reactant complex of the gas-phase addition Ta((CH3)3CN)(N(CH3)2)3 + HCl → Ta((CH3)3CNH)(N(CH3)2)3Cl, 2S+1 = 1
functional: ωB97M-V//ωB97X-D3(BJ)
remark: not checked against measurements
enthalpy relative to the separated reactants at 298 K: -35.0 kJ/mol

product complex of the gas-phase protolysis MoHCp(CO)3 + CH3OH → MoH(CH3O)(CO)3 + CpH, 2S+1 = 1
functional: ωB97M-V//ωB97X-D3(BJ)
remark: not checked against measurements
enthalpy relative to the separated reactants at 298 K: 156.7 kJ/mol

reactant complex of the gas-phase abstraction Cu(P(CH3)3)Cp + O → Cu(P(CH2)(CH3)2)Cp + OH, on the triplet surface
functional: r2SCAN-D4//ωB97X-D3(BJ)
remark: not checked against measurements
enthalpy relative to the separated reactants at 298 K: -183.8 kJ/mol

reactant complex of the gas-phase abstraction Rh(MeCp)(chd) + NH2 → Rh(cyclo[C(CH2)CHCHCHCH])(chd) + NH3, doublet; chd: 1,3-cyclohexadiene
functional: PBE0-D3(BJ)//ωB97X-D3(BJ)
remark: not checked against measurements
enthalpy relative to the separated reactants at 298 K: -0.8 kJ/mol

pre-reactive complex for the silylation reaction PtCl₂(CO)₂ + Si₂Cl₆ → Pt(SiCl₃)Cl(CO)₂ + SiCl₄ in the gas phase, 2S+1 = 1
functional: PW6B95-D3(BJ)//ωB97X-D3(BJ)
remark: not checked against measurements
enthalpy relative to the separated reactants at 298 K: -21.8 kJ/mol

intermediate complex on the reactant side of the transition state for the gas-phase insertion Al(CH₃)₂Cl + SiHCl → Al(SiHCl₂)(CH₃)₂, 2S+1 = 1
functional: ωB97M-V//ωB97X-D3(BJ)
remark: not checked against measurements
enthalpy relative to the separated reactants at 298 K: -104.3 kJ/mol

reactant complex of the gas-phase abstraction Ru(CH2CHCHCH2)(PhEt) + F → Ru(cyclo[C(CHCH3)CHCHCHCHCH])(CH2CHCHCH2) + HF, doublet; PhEt: ethylbenzene
functional: PW6B95-D3(BJ)//ωB97X-D3(BJ)
remark: not checked against measurements
enthalpy relative to the separated reactants at 298 K: -240.1 kJ/mol

the reactant complex of the gas-phase insertion SiHCl3 + GeH2 → GeH3SiCl3, singlet
functional: r2SCAN-D4//ωB97X-D3(BJ)
remark: not checked against measurements
enthalpy relative to the separated reactants at 298 K: -34.0 kJ/mol

reactant complex of the gas-phase protolysis MoO2(acac)2 + N2H4 → MoO2(NH2NH)(acac) + Hacac, singlet; Hacac: acetylacetone (enol), acac: acetylacetonate
functional: PW6B95-D3(BJ)//ωB97X-D3(BJ)
remark: not checked against measurements
enthalpy relative to the separated reactants at 298 K: -32.5 kJ/mol